Bi2ScS4Cl (C2/m), at 1.5 GPa / HSE06 / unit cell dimension a 12.30 angstrom / lattice constant b 3.833 angstrom / c 8.538 angstrom / density ρ 5.746 g/cm3 / average distance from each atom to its closest neighbor 2.657 angstrom / mean distance between the scandium site and the 6 closest atoms 2.582 angstrom
PtMo<sub>2</sub>Se<sub>2</sub>Te<sub>4</sub> (P-6m2), biaxially strained by +1% in the (0001) plane / rev-vdW-DF2 / volume per atom 25 Å^3/atom
Ag<sub>2</sub>CuIn (P4/mmm) / MACE-MPA-0 (machine-learned potential) (remark: without LO-TO splitting) / highest optical phonon frequency at Γ 152 1/cm
BTe (Fmm2), +1.12% shear, axes [010] and [100] / rev-vdW-DF2 (remark: doubtful) / hole effective mass m<sub>h</sub>* harmonically averaged over directions 0.285 m₀